[r2SCAN] Hf2CuZn6 (10-10) [P-3m1], 9.2-Å-thick slab: mean nearest-neighbor separation = 2.497 Å, slab thickness between the outermost nuclei = 7.905 Å, shortest interatomic distance = 2.366 Å
[PBEsol] Mn2Co4Ga2C (1 0 1) [I4/mmm], 4.2-Å-thick slab: mean nearest-neighbor separation = 2.023 Å, slab thickness between the outermost nuclei = 2.696 Å, shortest interatomic distance = 1.873 Å
[r2SCAN] La4SnSe3 (1 0 0) [I4/mmm], 15.4-Å-thick slab: mean nearest-neighbor separation = 3.055 Å, slab thickness between the outermost nuclei = 12.94 Å, shortest interatomic distance = 2.962 Å
[r2SCAN] La2Rh2Zn (0 0 1) [C2/c], 7.7-Å-thick slab: mean nearest-neighbor separation = 2.518 Å, slab thickness between the outermost nuclei = 6.652 Å, shortest interatomic distance = 2.435 Å
[HSE06] KLiCrO4 (1 0 0) [I-4], 5.5-Å-thick slab: mean nearest-neighbor separation = 1.807 Å, slab thickness between the outermost nuclei = 3.762 Å, shortest interatomic distance = 1.617 Å
[r2SCAN] NiSn6Bi (1 1 0) [C2/m], 17.1-Å-thick slab: mean nearest-neighbor separation = 2.646 Å, slab thickness between the outermost nuclei = 15.70 Å, shortest interatomic distance = 2.437 Å
[HSE06] anti-K2NiF4-type K4OBr2 (1 0 0), 12.8-Å-thick slab: mean nearest-neighbor separation = 2.786 Å, slab thickness between the outermost nuclei = 10.87 Å, shortest interatomic distance = 2.513 Å
[r2SCAN] Mg2NbPd3 (1 1 0) [P4/mmm], 10.3-Å-thick slab: mean nearest-neighbor separation = 2.693 Å, slab thickness between the outermost nuclei = 8.860 Å, shortest interatomic distance = 2.644 Å
[PBEsol] TaRuRhGe, (100) film, about 8 Å thick, with Co for the outermost Rh: mean nearest-neighbor separation = 2.530 Å, distance between the outermost atomic planes = 6.276 Å, nearest-neighbour separation between a substitutional atom and the host film = 2.455 Å
[r2SCAN] MgAuZn2 (1 0 0) [I-4m2], 6.1-Å-thick slab: mean nearest-neighbor separation = 2.719 Å, slab thickness between the outermost nuclei = 4.556 Å, shortest interatomic distance = 2.633 Å
[r2SCAN] Y2HfO5 (0 0 1) [Cmcm], 16.1-Å-thick slab: mean nearest-neighbor separation = 2.094 Å, slab thickness between the outermost nuclei = 14.26 Å, shortest interatomic distance = 1.957 Å
[r2SCAN] Sr4Zn (1 0 1) [I4/m], 7.5-Å-thick slab: mean nearest-neighbor separation = 3.064 Å, slab thickness between the outermost nuclei = 6.877 Å, shortest interatomic distance = 2.548 Å